First-principles data

1. tetragonal CoAg$_2$Cu$_2$ (I4/mmm, tetragonal): PET-OMat-S (machine-learned potential) lowest Γ-point phonon frequency excluding acoustic modes (imaginary reported as negative) 76.66 cm⁻¹